First-principles data

crystal & symmetry & case & theory & calculated energy band gap [eV] \\
\hline
Sn2GeSi & Pmm2 & +1.5% biaxial strain in the (100) plane & revPBE+D3(BJ) & 0.00 \\
Ga$_{2}$SeS & - & 2D slab, +2% biaxial strain in its plane & HSE06@PBE & 2.41 \\